{"formula": "SiH4/NiSi(111) adsorption system (Ni/Si-terminated, 2.6 PF3/nm² preadsorbed)", "case": "1.16 nm² of surface per periodic cell", "xc": "rev-vdW-DF2", "remark": "this method missed its lab check on clean surfaces", "adsorption energy E_ads (negative = bound) [eV]": -0.30, "change in adsorption energy relative to the clean surface (positive = weaker binding) [eV]": -0.03}
{"formula": "N2O adsorbed on Ru(0001) precovered with 1.3 cod per nm²", "case": "1.59 nm² cell, cod: 1,5-cyclooctadiene", "xc": "r2SCAN+rVV10//rev-vdW-DF2", "remark": "the same calculation in rev-vdW-DF2 missed its lab check on clean surfaces", "adsorption energy E_ads (negative = bound) [eV]": -1.63}
{"formula": "adsorbed Mo(C6H6)2 on tetragonal MoSi2(112) (Si termination, 6.1 Cl/nm² preadsorbed)", "case": "1.65 nm² of surface per periodic cell", "xc": "rev-vdW-DF2", "remark": "this method missed its lab check on clean surfaces; the surface itself rearranges; includes a transfer of charge that depends on the cell, and is probably overstated; the search may have missed a lower arrangement of the layer; may include a further rebuilding of the surface", "adsorption energy E_ads (negative = bound) [eV]": -1.35, "change in adsorption energy relative to the clean surface (positive = weaker binding) [eV]": -0.30}
{"formula": "SiH2Cl2 adsorbed on the Si-terminated Mo3Si(110) surface pre-covered by 5.9 I nm⁻²", "case": "1.35 nm² of surface per periodic cell", "xc": "optB88-vdW//rev-vdW-DF2", "remark": "the same calculation in rev-vdW-DF2 missed its lab check on clean surfaces; an adsorbed state may be short-lived", "adsorption energy E_ads (negative = bound) [eV]": -0.36}
{"formula": "Zn adatom on Mo(110) precovered with 14.3 Zn atoms per nm²", "case": "1.75 nm² of surface per periodic cell", "xc": "optB88-vdW//rev-vdW-DF2", "remark": "the same calculation in rev-vdW-DF2 missed its lab check on clean surfaces", "adsorption energy E_ads (negative = bound) [eV]": -0.69}
{"formula": "adsorbed HCOOH on Pt(111)", "xc": "r2SCAN+rVV10//rev-vdW-DF2", "remark": "the same calculation in rev-vdW-DF2 missed its lab check", "adsorption energy E_ads (negative = bound) [eV]": -0.82, "formation energy referenced to gas-phase H2O, CH4 and H2 [eV]": 1.43}
{"formula": "Al(C2H5)2(EtCp) adsorbed on Al/Ru-terminated RuAl(110)", "xc": "r2SCAN+rVV10//rev-vdW-DF2", "remark": "the same calculation in rev-vdW-DF2 missed its lab check; an adsorbate's ring lies on the surface, and has nearly left its metal; the slab's lower magnetic state isn't used", "adsorption energy E_ads (negative = bound) [eV]": -3.72, "ΔE_f (vs. Al(s), CH4(g), H2(g)) [eV]": 7.22}
{"formula": "RuO4/Ge(100)-(2×1)-H (one H bonded to each dimer atom)", "case": "molecular adsorbate, areal density 0.78 nm⁻²", "xc": "r2SCAN+rVV10", "remark": "not checked against measurements; the gap nearly closes, so it's sensitive to the cell and method; at best metastable, as a reacted form is lower in r2SCAN+rVV10", "adsorption energy (negative if bound) [eV]": -0.59}
{"formula": "HI on F-precovered Ir(111) (13.6 F/nm²)", "case": "1.03 nm² of surface per periodic cell", "xc": "RPBE//rev-vdW-DF2", "remark": "the same calculation in rev-vdW-DF2 missed its lab check on clean surfaces; an adsorbed state may be short-lived", "adsorption energy E_ads (negative = bound) [eV]": -0.55}
{"formula": "HCOOH adsorbed at Rh(111) with 2.5 nm⁻² of pre-adsorbed Me-amd", "case": "1.57 nm² cell, Me-amd: N,N'-dimethylacetamidinate", "xc": "rev-vdW-DF2", "remark": "this method missed its lab check on clean surfaces", "adsorption energy E_ads (negative = bound) [eV]": -0.89}
{"formula": "HfCp(NMe2)3 adsorbed on fluorinated bixbyite In2O3(111), with 3.4 bridging F per nm²", "case": "coverage 0.56 per nm², intact", "xc": "r2SCAN+rVV10", "remark": "not checked against measurements; a bond of the surface opens", "adsorption energy (negative if bound) [eV]": -2.64}
{"formula": "AlEt3 adsorbed on Si(100)-(2×1), with one F on each dimer atom", "case": "molecular adsorbate, areal density 0.85 nm⁻²", "xc": "r2SCAN+rVV10", "remark": "not checked against measurements; counts from the monomer, though the vapour can be largely dimers; at best metastable, as a reacted form is lower in r2SCAN+rVV10", "adsorption energy (negative if bound) [eV]": -0.75}
{"formula": "NH2 adsorbed on AlN(10-10) carrying a single OH on every top-layer Al and a single H on every top-layer N", "case": "molecular adsorbate, areal density 1.08 nm⁻²", "xc": "ωB97M-V//r2SCAN+rVV10", "remark": "not checked against measurements; the surface is metastable, as it has a lower form", "adsorption energy (negative if bound) [eV]": -0.39}
{"formula": "pyridine adsorbed on β-Si3N4(0001) with 6.0 Cl and 6.0 NH per nm²", "case": "coverage 0.67 per nm², intact", "xc": "rev-vdW-DF2//r2SCAN+rVV10", "remark": "not checked against measurements", "adsorption energy (negative if bound) [eV]": -0.30}
{"formula": "MoF6 on bare C-type (bixbyite) Y2O3(111)", "case": "molecular adsorbate, areal density 0.52 nm⁻²", "xc": "ωB97M-V//r2SCAN+rVV10", "remark": "not checked against measurements; at best metastable, as a reacted form is lower in r2SCAN+rVV10", "adsorption energy (negative if bound) [eV]": -3.33}
{"formula": "Co(CO)3(NO) adsorbed on the Si-terminated CoSi2(111) surface pre-covered by 8.1 H nm⁻²", "case": "1.12 nm² of surface per periodic cell", "xc": "rev-vdW-DF2", "remark": "this method missed its lab check on clean surfaces; the layer rearranges into a lower form than its reference", "adsorption energy E_ads (negative = bound) [eV]": -0.41, "change in adsorption energy relative to the clean surface (positive = weaker binding) [eV]": -0.02}
{"formula": "Ti(OiPr)4 adsorbed on hydroxylated rutile SnO2(110), with 4.7 terminal OH and 4.7 bridging OH per nm²", "case": "coverage 0.58 per nm², intact", "xc": "HSE06-D3//r2SCAN+rVV10", "remark": "not checked against measurements; depends on the slab's thickness; at best metastable, as a reacted form is lower in r2SCAN+rVV10", "adsorption energy (negative if bound) [eV]": -1.60}
{"formula": "SiH3N(CH3)2(ads) on C54-TiSi2(111) (Si-term., 5.9 I/nm² preadsorbed)", "case": "1.36 nm² of surface per periodic cell", "xc": "optB88-vdW//rev-vdW-DF2", "remark": "the same calculation in rev-vdW-DF2 missed its lab check on clean surfaces; an adsorbed state may be short-lived; the layer has a lower arrangement that the search missed", "adsorption energy E_ads (negative = bound) [eV]": -0.61}
{"formula": "CH3CHO adsorbed on Ni(111)", "xc": "rev-vdW-DF2", "remark": "this method missed its lab check", "adsorption energy E_ads (negative = bound) [eV]": -0.87, "formation energy referenced to gas-phase CH4, H2O and H2 [eV]": 1.68}
{"formula": "Al(N(CH3)2)3 adsorbed on Al/Ni-terminated NiAl(110) precovered with 6.1 Cl per nm²", "case": "1.64 nm² of surface per periodic cell", "xc": "optB88-vdW//rev-vdW-DF2", "remark": "the same calculation in rev-vdW-DF2 missed its lab check on clean surfaces; the search may have missed a lower arrangement of the layer", "adsorption energy E_ads (negative = bound) [eV]": -2.57, "change in adsorption energy relative to the clean surface (positive = weaker binding) [eV]": 0.13}
{"formula": "SiH3N(CH3)2(ads) on NiSi2(111) (Si-term., 3.5 N(CH3)2/nm² preadsorbed)", "case": "1.15 nm² of surface per periodic cell", "xc": "rev-vdW-DF2", "remark": "this method missed its lab check on clean surfaces", "adsorption energy E_ads (negative = bound) [eV]": -0.47}
{"formula": "NO adsorbed on bare In0.5Ga0.5As(110)", "case": "coverage 0.69 per nm², intact", "xc": "r2SCAN+rVV10", "remark": "this method missed its lab check; the alloy is an ordered stand-in; a bond of the surface opens", "adsorption energy (negative if bound) [eV]": -0.51}
{"formula": "CoCp(CO)2 adsorbed on Co/Si-terminated CoSi(100) precovered with 5.1 CH3 per nm²", "case": "1.56 nm² cell", "xc": "optB88-vdW//rev-vdW-DF2", "remark": "the same calculation in rev-vdW-DF2 missed its lab check on clean surfaces", "adsorption energy E_ads (negative = bound) [eV]": -1.99, "change in adsorption energy relative to the clean surface (positive = weaker binding) [eV]": 0.28}
{"formula": "CF2 adsorbed on the α-quartz SiO2(0001) surface bearing 9.7 F atoms per nm²", "case": "molecular adsorbate, areal density 0.70 nm⁻²", "xc": "ωB97M-V//r2SCAN+rVV10", "remark": "not checked against measurements; at best metastable, as a reacted form is lower in r2SCAN+rVV10", "adsorption energy (negative if bound) [eV]": -0.23}